Computed values

* VHfTa2C2 [Amm2], at 6 GPa: LDA electronic DOS in a window of about ±0.2 eV centered on the Fermi energy 0.486 states/eV per atom
* BaSrRu2O6 [Amm2]: AM05 electronic DOS in a window of about ±0.2 eV centered on the Fermi energy 0.598 states/eV per atom
* 3R-TaS2 [R3m]: AM05 electronic DOS in a window of about ±0.2 eV centered on the Fermi energy 0.728 states/eV per atom, mean Fermi velocity ⟨v_F⟩ 2.816 10⁵ m/s
* FeCoMnNi [Pmmm]: GGA-PBE electronic DOS in a window of about ±0.2 eV centered on the Fermi energy 1.341 states/eV per atom, mean Fermi velocity ⟨v_F⟩ 2.606 10⁵ m/s, spin polarization near the Fermi level 37.22 %, maximum atom-resolved spin moment 1.658 Bohr magnetons
* CuZr [Pm-3m]: GGA-PBEsol electronic DOS in a window of about ±0.2 eV centered on the Fermi energy 1.354 states/eV per atom, mean Fermi velocity ⟨v_F⟩ 3.060 10⁵ m/s
* TaN [P63/mmc], on the lattice of TcN: optB88-vdW electronic DOS in a window of about ±0.2 eV centered on the Fermi energy 0.237 states/eV per atom, mean Fermi velocity ⟨v_F⟩ 5.170 10⁵ m/s
* NbWS4, sheet: GFN1-xTB (tight binding) electronic DOS in a window of about ±0.2 eV centered on the Fermi energy 0.797 states/eV per atom
* PdNi3Ti2Si2 [Pmm2]: GGA-PBEsol electronic DOS in a window of about ±0.2 eV centered on the Fermi energy 0.547 states/eV per atom
* LaCu2 [P6/mmm], at 1.5 GPa: LDA+SOC electronic DOS in a window of about ±0.2 eV centered on the Fermi energy 0.605 states/eV per atom, mean Fermi velocity ⟨v_F⟩ 5.370 10⁵ m/s
* SrFePt [Imma], +1.2% uniaxial strain along [100]: GGA-PBEsol electronic DOS in a window of about ±0.2 eV centered on the Fermi energy 0.808 states/eV per atom, spin polarization near the Fermi level -53.86 %, maximum atom-resolved spin moment 2.639 Bohr magnetons, energy relative to the unstrained structure 0.932 meV/atom, tension-positive uniaxial stress 1.155 GPa
* fcc Au: LAK electronic DOS in a window of about ±0.2 eV centered on the Fermi energy 0.280 states/eV per atom, mean Fermi velocity ⟨v_F⟩ 14.26 10⁵ m/s
* Zn3Sb2 [Pn-3m]: LDA (remark: doubtful) electronic DOS in a window of about ±0.2 eV centered on the Fermi energy 0.214 states/eV per atom